Calculated properties

Formula, System, Functional, Remark, ¹⁷O quadrupolar coupling constant C_Q [MHz], Electric field gradient asymmetry parameter
amorphous In-Ga-Zn-O (In:Ga:Zn = 3:1:1), "O atom (bonded to 3 In; 1.91 Å from the defect) at interstitial H (charge +1; as a hydroxyl; nearest metals Ga at 2.4 Å, In at 2.6 Å, Ga at 2.6 Å, In at 2.9 Å and In at 2.9 Å)", r2SCAN meta-GGA, such values missed their lab check; a learned potential made the glass, 4.42, 0.35